## Sn2Ge5Si5 [P3m1, #156], ε_[11-20] = +1%, uniaxial
DFT-LDA results
E(ε) − E(0): 0.753 meV atom⁻¹
stress along the uniaxial loading direction (positive for tension): 1.099 GPa

## In2GaAlO6 [Cm, #8], biaxially strained by +1% in the (001) plane
SevenNet-l3i5+D3(BJ) (machine-learned potential) results
E(ε) − E(0): 1.727 meV atom⁻¹
⟨σ_∥⟩ (tension positive): 2.297 GPa

## K2CO3 [P63/mmc], -1.5% uniaxial strain along [0001]
SevenNet-0+D3(BJ) (machine-learned potential) results
E(ε) − E(0): 0.208 meV atom⁻¹
stress along the uniaxial loading direction (positive for tension): -0.271 GPa

## berlinite aluminum phosphate, +2.4% [1-100]/[11-20] shear strain
PET-OMAD-S (machine-learned potential) results
E(ε) − E(0): 0.583 meV atom⁻¹
σ_shear: 0.615 GPa

## GaAlAsSb [P3m1], +2.4% uniaxial strain along [1-100]
DFT-LDA results
E(ε) − E(0): 3.913 meV atom⁻¹
stress along the uniaxial loading direction (positive for tension): 2.130 GPa

## sinoite (disilicon dinitride oxide), biaxially strained by -0.8% in the (001) plane
PBEsol+D3(BJ) results
E(ε) − E(0): 1.295 meV atom⁻¹
⟨σ_∥⟩ (tension positive): -2.194 GPa

## chalcopyrite silver aluminum selenide, biaxially strained by -4.5% in the (100) plane
r2SCAN meta-GGA results
E(ε) − E(0): 18.88 meV atom⁻¹
⟨σ_∥⟩ (tension positive): -2.768 GPa

## Ga6AlN3As4 [R3m], +2% biaxial strain in the (0001) plane
PBE+D3(BJ) results
E(ε) − E(0): 7.327 meV atom⁻¹
⟨σ_∥⟩ (tension positive): 3.100 GPa

## Sc6AlInN8 [P2/m, #10], ε_[010] = -1%, uniaxial
PET-OMAD-S (machine-learned potential) results
E(ε) − E(0): 1.238 meV atom⁻¹
stress along the uniaxial loading direction (positive for tension): -3.650 GPa

## δ-molybdenum mononitride [P63mc, #186], biaxially strained by -2% in the (0001) plane
DFT (PBEsol) results
remark: doubtful
E(ε) − E(0): 16.75 meV atom⁻¹

## In3NP2 [Pm, #6], biaxially strained by -1.6% in the (001) plane
r2SCAN meta-GGA results
E(ε) − E(0): 6.120 meV atom⁻¹
⟨σ_∥⟩ (tension positive): -2.771 GPa

## RhCo7 [C2/m, #12], ε_[001] = +1%, uniaxial
PET-OMat-S (machine-learned potential) results
E(ε) − E(0): 0.757 meV atom⁻¹
stress along the uniaxial loading direction (positive for tension): 2.198 GPa

## NiAgAl3 [P3m1], +2.4% biaxial strain in the (0001) plane
PET-OMAD-S (machine-learned potential) results
E(ε) − E(0): 12.23 meV atom⁻¹
⟨σ_∥⟩ (tension positive): 5.117 GPa

## InGaPSb [Pmm2], -2.4% biaxial strain in the (001) plane
DFT-LDA results
E(ε) − E(0): 8.935 meV atom⁻¹
⟨σ_∥⟩ (tension positive): -2.353 GPa

## hafnium germanate [I41/a, #88], +2.25% [100]/[001] shear strain
CHGNet 0.3.0 (machine-learned potential) results
E(ε) − E(0): 0.841 meV atom⁻¹
σ_shear: 1.242 GPa

## SnSi5Ge6 [P3m1], +1.5% biaxial strain in the (0001) plane
DFT (PBEsol) results
E(ε) − E(0): 5.179 meV atom⁻¹
⟨σ_∥⟩ (tension positive): 2.429 GPa

## cubic perovskite CsHgF3 [Pm-3m, #221], biaxially strained by +1% in the (001) plane
PBE+D3(BJ) results
E(ε) − E(0): 1.484 meV atom⁻¹
⟨σ_∥⟩ (tension positive): 1.174 GPa

## TlInAsBr [Fmmm], +3% biaxial strain in the (001) plane, other dimensions held
PET-MAD-S 1.6 (machine-learned potential) results
E(ε) − E(0): 9.793 meV atom⁻¹
⟨σ_∥⟩ (tension positive): 1.658 GPa

## AlBNAs [P-6m2, #187], biaxially strained by +1% in the (0001) plane
DFT-LDA results
E(ε) − E(0): 5.064 meV atom⁻¹
⟨σ_∥⟩ (tension positive): 5.333 GPa

## HfPtS4 [P2/m, #10], biaxially strained by -0.8% in the (001) plane
PBE0+D3(BJ) results
remark: doubtful: it includes the strain energy of another functional's geometry
E(ε) − E(0): -0.131 meV atom⁻¹

## Bi3SbSeTe5 [Pm, #6], ε_[100] = -0.8%, uniaxial
PBE+D3(BJ) results
E(ε) − E(0): 0.318 meV atom⁻¹
stress along the uniaxial loading direction (positive for tension): -0.385 GPa

## cubic potassium bismuthide [Fm-3m, #225], uniaxial strain ∥ [110]: +2%, transverse dimensions constant
rev-vdW-DF2 results
E(ε) − E(0): 1.307 meV atom⁻¹
stress along the uniaxial loading direction (positive for tension): 0.493 GPa

## rutile tin dioxide [P42/mnm, #136], biaxially strained by +1% in the (001) plane
MACE-MPA-0+D3(BJ) (machine-learned potential) results
E(ε) − E(0): 2.093 meV atom⁻¹
⟨σ_∥⟩ (tension positive): 2.686 GPa

## alpha-cristobalite silica [P41212, #92], ε_[001] = +2%, uniaxial
Tersoff (force field) results
E(ε) − E(0): 0.907 meV atom⁻¹
stress along the uniaxial loading direction (positive for tension): 0.969 GPa